Simulation summary

We ran HSE06 ΔSCF on r²SCAN geometries on the tellurium self-interstitial (Teᵢ) in zincblende CdTe (charge 0, atom: Te with 1 Te at 2.75 Å and 2 Cd at 2.77 to 2.87 Å, part of the defect) (remark: such values missed their lab check, which had only other elements) and found that its core-level Te 3d binding-energy shift (relative to the perfect crystal) is -0.21 eV.